| compound | system | theory | remark | effective activation energy Ea,eff (largest rise from any state to any subsequent state, desorption included) [eV] |
|---|---|---|---|---|
| (101) face of α-cristobalite SiO2 carrying 4.9 NH2 per nm² | etch step (*O)3SiF + HF(g) + HF(g) → (*O)2SiF2 + *OH + HF(g) (HF breaking the Si-O back bond, with a second HF as the proton's relay), 1.63 nm² surface cell | HSE06-D3(BJ)//r2SCAN+rVV10 with a ωB97M-V cluster correction | r2SCAN+rVV10 missed its lab check on barriers; a better way to the gas may need less; the surface is metastable, as it has a lower form | 1.39 |